| compound | symmetry | system | method | result |
|---|---|---|---|---|
| Au3CuRb4O8 | Cm | - | DFT-PBEsol | cell volume per atom 21.1 Å3/atom |
| ZrP2O6H2 | P-3m1 | biaxially strained by +1.6% in the (0001) plane | DFT (LDA) | theoretical band-gap energy 4.06 eV |
| TaMg2O3 | P-3m1 | - | PET-OMat-S (machine-learned potential) | bulk elastic modulus 186 GPa |
| NiPdPt2Mn2 | P4mm | - | DFT-PBEsol | formation energy per atom -0.13 eV/atom |